ordered Sn₀.₂Si₀.₃Ge₀.₅ [Cm], neutral antisite tin on the germanium sublattice (Sn_Ge) (site 3 of 3), 30 atoms per supercell | DFT-LDA | calculated largest energy gap near the Fermi level: 0.228 eV | calculated E_LUMO − E_HOMO: 0.228 eV
ordered TiSi₀.₅Ge₀.₅ [C2/m] | r2SCAN meta-GGA | DOS near EF (about ±0.2 eV): 0.516 states/eV per atom